methylated a-SiO2 (SiOCH model) with 2.8 Si-CH3 and 1.4 OH per nm², reaction O-[C4H12NSi]* + CoCp2 → O-Co(C5H5)* + [C4H12NSi]C5H5 (CoCp2 = bis(cyclopentadienyl)cobalt) at a full inhibitor layer of bis(dimethylamino)dimethylsilane (bound by SiMe2(NMe2)2 + H* → SiC4H12N* + C2H7N; 0.7 per nm²), simulation cell cross-section 1.45 nm²; optB88-vdW//r²SCAN+rVV10 (remark: not checked against measurements; from a constrained structure, not a true saddle; one patch of a glass that a learned potential made; the slab may have a lower form); transition-state energy relative to the separated reactants: 3.62 eV; activation barrier relative to the adsorbed state: 4.43 eV